Simulation summary

Compound  Symmetry  Case  Functional  Remark  Result
IrRuTaSc  F-43m, cubic  point defect V<sub>Sc</sub><sup>0</sup>, 32-atom cell  DFT (LDA)  -  density of states within about 0.4 eV of the Fermi energy 0.774 states/eV per atom
Cu<sub>4</sub>PtCo<sub>3</sub>  P2/m, monoclinic  point defect Pt<sub>Co</sub><sup>0</sup> (next to 6 Co, 4 Cu and 2 Pt), 32-atom cell  DFT-PBEsol  -  density of states within about 0.4 eV of the Fermi energy 0.969 states/eV per atom; spin polarization P close to the Fermi level -55.71 %; total magnetic moment per cell 17.91 μ_B; largest local spin magnetic moment μ<sub>spin</sub> 1.745 μ_B
AlTi<sub>4</sub>N<sub>2</sub>O  Amm2, orthorhombic  -  DFT-PBEsol  -  density of states within about 0.4 eV of the Fermi energy 0.448 states/eV per atom
2H-TaSe<sub>2</sub>  P6<sub>3</sub>/mmc, hexagonal  point defect Pb<sub>Ta</sub>, 5.56% Pb  rVV10  doubtful: the cells may differ in a second way, such as a distortion that only some of them made, so their differences needn't come from the stated change  density of states within about 0.4 eV of the Fermi energy 0.635 states/eV per atom